DFT results

DFT-PBEsol run on HfZrSe3Te [C2/m], neutral Se vacancy (next to 2 Hf and 1 Zr), 36-atom cell finished: maximum atom-resolved spin moment = 0.000 μ_B
HISS run on plutonium oxyfluoride [P4/nmm], (100) facet, film thickness 5.9 Å finished: maximum atom-resolved spin moment = 4.360 μ_B
DFT-PBEsol run on RuY3O7 [C2221], rhodium at the ruthenium position, 1-in-4 replacement (remark: not the ground state; doubtful) finished: maximum atom-resolved spin moment = 1.575 μ_B
HSE12 run on InCo4O8 [F-43m], (001) facet, film thickness 4.1 Å (remark: doubtful: differences from other cells or methods may come from unequal k-meshes, smearings or other settings) finished: maximum atom-resolved spin moment = 1.595 μ_B
r2SCAN+rVV10 run on Ni2Ge3O8 [C2/m], (100) surface, 4.7 Å film finished: maximum atom-resolved spin moment = 1.579 μ_B
DFT-r2SCAN run on Pt2MnSe6 [C2/m], atomically thin sheet, 2 ML finished: maximum atom-resolved spin moment = 3.351 μ_B
AM05 run on VRb2Cl3F [Immm], (100) facet, film thickness 10.5 Å (remark: not the ground state) finished: maximum atom-resolved spin moment = 2.778 μ_B
DFT-r2SCAN run on MoCs2Cl4Br2 [I4/mmm] finished: maximum atom-resolved spin moment = 1.505 μ_B
HSE06+D3(BJ) run on VHf2Se3Te3 [Cm], atomically thin sheet, 1 layer thick finished: maximum atom-resolved spin moment = 1.843 μ_B
DFT (LDA) run on CoB2SnO6 [R-3] finished: maximum atom-resolved spin moment = 2.593 μ_B
DFT-PBEsol run on HNiOCl [P63mc] finished: maximum atom-resolved spin moment = 1.525 μ_B
DFT-PBEsol run on VBiMnO5 [P1] finished: maximum atom-resolved spin moment = 3.976 μ_B